First-principles data

- 4H-SiC (P6_3mc), silicon monovacancy (V_{Si}), 4H polytype, charge -3, spin 1/2, on the quasi-cubic site of Si, about Cs symmetry, nucleus: C with 4 Si at 1.88 to 1.90 Å, 2.99 Å from the atom with the most spin, mean of 2 alike: r²SCAN on HSE06 geometries (remark: in a test radical the isotropic part was over 25% off the all-electron value) isotropic HFCC for ¹³C 4.91 MHz, dipolar part of the ¹³C hyperfine interaction, (A∥ − A_iso)/2 1.38 MHz